According to PBEsol, tetragonal CuMnPt<sub>12</sub>Ta<sub>2</sub> (space group I4/mmm, tetragonal) has a density of states N(E) averaged over approximately E<sub>F</sub> ± 0.4 eV of 0.619 states/eV per atom, a degree of spin polarisation around E<sub>F</sub> of 11.47 % and a maximum spin magnetic moment on a single atom of 3.851 μ_B.